Simulation summary

Q: What does ωB97M-V/SMD//B3LYP-D4 with no outer waters give for [Ru(C$_5$H$_7$O$_2$)(OH)(H$_2$O)$_3$] dissolved in water (octahedral, singlet, ligand bound by 2 carbonyl O; ligand, in any protonation state: acetylacetonate)?
A: The lowest Wiberg bond order from Ru to the ligand's carbonyl O is 0.40, the highest Wiberg bond order from Ru to the ligand's carbonyl O is 0.41, the Wiberg index W_Ru–OH is 0.45, the minimum ruthenium–water Wiberg bond index is 0.22 and the largest Ru–O(water) Wiberg bond index is 0.23.